Computed values

Formula; Space group; Case; Functional; Result
MgZr5In6; P-1; neutral In interstitial, 24-atom cell; HSE06 hybrid DFT; near-Fermi-level density of states (DOS, window half-width ≈ 0.4 eV) 0.430 states/eV per atom
Co4Ni5Pt4Rh; Pm; -; r2SCAN meta-GGA; "near-Fermi-level density of states (DOS, window half-width ≈ 0.4 eV) 0.956 states/eV per atom; spin polarization near EF -63.15 %; maximum local spin moment 2.026 μ_B"
CuGaLa; P31m; -; r2SCAN meta-GGA; near-Fermi-level density of states (DOS, window half-width ≈ 0.4 eV) 0.540 states/eV per atom
PtRhSi2Y; I-4m2; neutral native Rh interstitial, supercell size: 25 atoms; HSE06 hybrid DFT; near-Fermi-level density of states (DOS, window half-width ≈ 0.4 eV) 0.343 states/eV per atom
AlAs2Ti6; P-62m; Al-site Cd, doped with 16.7% cadmium; HSE06 hybrid DFT; near-Fermi-level density of states (DOS, window half-width ≈ 0.4 eV) 0.385 states/eV per atom
Au3TiZn2; P4/mmm; -; r²SCAN+D3(BJ)-ATM; "near-Fermi-level density of states (DOS, window half-width ≈ 0.4 eV) 0.415 states/eV per atom; spin polarization near EF 13.87 %; maximum local spin moment 0.825 μ_B"
Sc4CoCu3; P4/mmm; Au substituting for Cu (site 1 of 2), 1 in 12; GGA-PBEsol; "near-Fermi-level density of states (DOS, window half-width ≈ 0.4 eV) 0.779 states/eV per atom; spin polarization near EF -0.86 %; maximum local spin moment 0.535 μ_B"
WSnS4; P1; -; BEEF-vdW; near-Fermi-level density of states (DOS, window half-width ≈ 0.4 eV) 0.413 states/eV per atom
La2Ag3GaAl4; P-4m2; -; DFT-LDA; near-Fermi-level density of states (DOS, window half-width ≈ 0.4 eV) 0.473 states/eV per atom
In12MgSn3; P4/mmm; -; r2SCAN meta-GGA; near-Fermi-level density of states (DOS, window half-width ≈ 0.4 eV) 0.411 states/eV per atom
HfZr4NbN6; P3m1; Se substituting for N (site 6 of 6), 1 in 18; HSE06 hybrid DFT; near-Fermi-level density of states (DOS, window half-width ≈ 0.4 eV) 0.272 states/eV per atom
AlCuSc2; P4/mmm; Sc-site Zr, doped with 6.25% zirconium; GGA-PBEsol; near-Fermi-level density of states (DOS, window half-width ≈ 0.4 eV) 0.734 states/eV per atom
As3Sn3Y10; P-62m; neutral interstitial O, supercell size: 32 atoms; DFT-LDA; near-Fermi-level density of states (DOS, window half-width ≈ 0.4 eV) 0.704 states/eV per atom
Pd3AuZn4; P4/mmm; -; r2SCAN meta-GGA; near-Fermi-level density of states (DOS, window half-width ≈ 0.4 eV) 0.278 states/eV per atom
Al8Ca3La; R3m; neutral vacancy on the Al sublattice (site 4 of 4), supercell size: 48 atoms; vdW-DF-cx; near-Fermi-level density of states (DOS, window half-width ≈ 0.4 eV) 0.533 states/eV per atom
GaInMg2Zn4; P-1; -; N12; near-Fermi-level density of states (DOS, window half-width ≈ 0.4 eV) 0.330 states/eV per atom
CaMg3Al8; P3m1; Ge substituting for Al (site 4 of 4), 1 in 24; DFT-LDA; near-Fermi-level density of states (DOS, window half-width ≈ 0.4 eV) 0.419 states/eV per atom
BiLaSbY; R3m; Sb-site As, 1 in every 7 substituted; r²SCAN+SOC; near-Fermi-level density of states (DOS, window half-width ≈ 0.4 eV) 0.162 states/eV per atom
Pd2PtSc; P4/mmm; -; HSE06 hybrid DFT; near-Fermi-level density of states (DOS, window half-width ≈ 0.4 eV) 0.462 states/eV per atom
AlC3Ta4; P63/mmc; Al-site Cd, doped with 16.7% cadmium; OFR2; near-Fermi-level density of states (DOS, window half-width ≈ 0.4 eV) 0.284 states/eV per atom
Pt7Cu; Fm-3m; Fe substituting for Pt (next to 12 Pt), 1 in 28; TM; "near-Fermi-level density of states (DOS, window half-width ≈ 0.4 eV) 1.057 states/eV per atom; spin polarization near EF 0.50 %; maximum local spin moment 3.146 μ_B"
LaMgRhSi2; I-4m2; Si-site Al, 1 in every 10 substituted; optB86b-vdW; near-Fermi-level density of states (DOS, window half-width ≈ 0.4 eV) 0.570 states/eV per atom
NbSbTa2; P42/mmc; Nb-site Ti, 1 in every 8 substituted; GGA-PBEsol; near-Fermi-level density of states (DOS, window half-width ≈ 0.4 eV) 0.672 states/eV per atom
Ge2La2Sn; P4/mbm; Sn-site Sb, 1 in every 6 substituted; HISS; near-Fermi-level density of states (DOS, window half-width ≈ 0.4 eV) 0.347 states/eV per atom